Simulation summary

* SrAg2SnSi in I4mm: r2SCAN meta-GGA V/N 22.8 Å3/atom
* Cu₂CoSc₂ in I4/mmm: r2SCAN meta-GGA V/N 15.1 Å3/atom
* PtRhZr₄ in I422: r2SCAN meta-GGA V/N 20.0 Å3/atom
* AuCu₂Rh in I4/mmm: r2SCAN meta-GGA V/N 13.6 Å3/atom
* RhNi₂CoLa₈ in P2/m: r2SCAN meta-GGA V/N 30.8 Å3/atom
* Mg2RuGa3 in P63/mmc: r2SCAN meta-GGA V/N 16.5 Å3/atom
* AlZnNi₆ in P6̄m2: r2SCAN meta-GGA V/N 11.0 Å3/atom
* Ti₁₀Ge₇ in P3̄1m: r2SCAN meta-GGA V/N 15.9 Å3/atom